WC run on ordered HfTe1.5S1.5, neutral V_{Hf} center (site 1 of 2) in a sheet, vs. pure elements, 32 atoms/cell (remark: doubtful: it includes the strain energy of another functional's geometry) finished: formation energy = 4.90 eV